Calculated properties

1. amorphous InGaZnO4 quenched at 270 K/ps, Ga atom (bonded to 4 O; 3.38 Å from the defect) at an O vacancy holding one H (charge +1; as H on metal; the missing O was bonded to 2 In, 1 Ga and 1 Zn; nearest metals In at 2.0 Å, Zn at 2.2 Å, In at 2.8 Å, Ga at 3.3 Å and Ga at 3.5 Å): HSE06 on r2SCAN geometries (remark: such values missed their lab check; a learned potential made the glass; includes a lasting rearrangement of the glass) gallium-71 quadrupolar coupling C_Q 27.5 MHz